the dissociation of adsorbed N2O into N2* and O* on Ir(111) bearing 1.9 hexafluoroacetylacetonate per nm² (1.61 nm² cell, hfac: hexafluoroacetylacetonate) was studied in harmonic transition-state theory on RPBE//rev-vdW-DF2 (remark: the reactant is unbound in this method, so this means little), where its log10 of the forward rate constant in s⁻¹ (200 °C) equals 13.0, its log10 of the forward rate constant in s⁻¹ (300 °C) equals 13.1 and its log10 of the forward rate constant in s⁻¹ (400 °C) equals 13.1.

the CH3CH2OH* → CH3CHOH* + H* step on the (0001) facet of Ru precovered with 1.3 DMBD per nm² (1.59 nm² cell, dmbd: 2,3-dimethylbutadiene) was studied in harmonic transition-state theory on optB88-vdW//rev-vdW-DF2 (remark: the same calculation in rev-vdW-DF2 missed its lab check on clean surfaces' barriers), where its log10 of the forward rate constant in s⁻¹ (200 °C) equals 4.9, its log10 of the forward rate constant in s⁻¹ (300 °C) equals 6.3, its log10 of the forward rate constant in s⁻¹ (400 °C) equals 7.2 and its log10 of the backward rate constant in s⁻¹ (300 °C, per site at unit coverages) equals 5.9.

Within harmonic transition-state theory on optB88-vdW//rev-vdW-DF2, the reaction Rh(EtCp)(chd)* → Rh(EtCp)* + chd* on Rh(211) (chd: 1,3-cyclohexadiene) (remark: the same calculation in rev-vdW-DF2 missed its lab check on barriers; an adsorbate's ring lies on the surface, and has nearly left its metal; DFT didn't follow the whole path) is found to have a log10 of the forward rate constant in s⁻¹ (200 °C) of 13.0, a log10 of the forward rate constant in s⁻¹ (300 °C) of 13.1, a log10 of the forward rate constant in s⁻¹ (400 °C) of 13.1 and a log10 of the backward rate constant in s⁻¹ (300 °C, per site at unit coverages) of -2.4.

Within harmonic transition-state theory on RPBE//rev-vdW-DF2, the reaction Cu(CH3C(O)CHC(CH2)O)(acac)* → Cu(acac)* + CH3C(O)CHC(CH2)O* on Al/Cu-terminated θ-CuAl2(101) (acac: acetylacetonate) (remark: the saddle has no imaginary mode on a rigid slab; further bonds break past the saddle) is found to have a log10 of the forward rate constant in s⁻¹ (200 °C) of 12.1, a log10 of the forward rate constant in s⁻¹ (300 °C) of 12.2, a log10 of the forward rate constant in s⁻¹ (400 °C) of 12.2 and a log10 of the backward rate constant in s⁻¹ (300 °C, per site at unit coverages) of 5.6.

the reaction MoH2Cp2* → MoH2(Cp)* + (Cp)* on Mo(110) precovered with 10.3 CO per nm² (supercell area of 1.75 nm²) was studied in harmonic transition-state theory on RPBE//rev-vdW-DF2 (remark: an adsorbate's ring lies on the surface, and has nearly left its metal; an adsorbed state may be short-lived; the saddle has no imaginary mode on a rigid slab; may be too fast, as any rise to the separated fragments isn't counted; the reactant is unbound in this method, so this means little), where its log10 of the forward rate constant in s⁻¹ (200 °C) equals 7.2, its log10 of the forward rate constant in s⁻¹ (300 °C) equals 8.3 and its log10 of the forward rate constant in s⁻¹ (400 °C) equals 9.0.

Within harmonic transition-state theory on r2SCAN+rVV10//rev-vdW-DF2, the reaction SiH3N(CH3)2* → SiH2N(CH3)2* + H* on Si-terminated tetragonal MoSi2(112) precovered with 8.1 CO per nm² (supercell area of 1.24 nm²) (remark: the same calculation in rev-vdW-DF2 missed its lab check on clean surfaces' barriers; the surface itself rearranges; the layer rearranges into a lower form than its reference; the layer has a lower arrangement that the search missed; counts from the reactant's rearranged layer; the top may be too high, as its layer is in a higher form than the reactant's; may include a further rebuilding of the surface; only an estimate, as no saddle converged; may be too fast, as any rise to the separated fragments isn't counted) is found to have a log10 of the forward rate constant in s⁻¹ (200 °C) of 1.1, a log10 of the forward rate constant in s⁻¹ (300 °C) of 3.1 and a log10 of the forward rate constant in s⁻¹ (400 °C) of 4.5.